Calculated properties

r2SCAN run on Ag2CuSiTe4 (#121) finished: softest optical mode frequency at q = 0 (negative if unstable) = 46.76 cm^-1
PBEsol run on PdSr (#166) finished: softest optical mode frequency at q = 0 (negative if unstable) = 71.77 cm^-1